[WC] L12 FePd3 in Pm-3m, at 10 GPa: magnetic moment = 1.1 μB per atom; vs experimental value: FePd3 (Cu3Au type, Pm-3m) at ambient pressure: saturation moment per atom = 1 μB (approximate value)
[r2SCAN] SrIr2O6 in P-31m, trigonal, +3.6% shear strain between [11-20] and [1-100]: magnetic moment = 0.2 μB per atom
[LDA] BaCoIrCu in Cm: magnetic moment = 0.3 μB per atom
[LDA] ZrVI6 in P-31m, trigonal, at 8 GPa (remark: not the ground state): magnetic moment = 0.2 μB per atom